Formula	System	Functional	Remark	E_B(Mo 3d5/2) (E_F = 0, calibrated to one experimental line) [eV]	Mo 3d5/2 core-level shift with respect to the substrate line [eV]
Mo(110)-(2×1) with 0.5 ML of O in threefold hollow sites	surface Mo atom (bonded to 2 O and 10 Mo, and to N of the adsorbate; 1.0 Å below the adsorbate-free surface's top heavy atom) beside intact adsorbed imidazole, coverage 0.89 per nm²	PBEsol ΔSCF on r2SCAN+rVV10 geometries	its lab check passed, but had no case like this; at best metastable, as a reacted form is lower	228.37	0.47